Simulation summary

| Crystal | Space group | Case | Theory | Result |
|---|---|---|---|---|
| RuMg$_3$ | P4/mmm | - | r²SCAN | computed band gap 0.00 eV |
| CrK$_3$H$_5$ | P4/mmm | - | r²SCAN | magnetic moment 0.00 μB/atom |
| α-quartz beryllium fluoride | P3$_1$21 | (10$\bar{1}$1) face | r²SCAN | valence band maximum below the vacuum level 9.34 eV |
| BeCaCO$_2$F$_4$ | C2 | - | HSE06 | computed minimum direct energy gap 8.72 eV |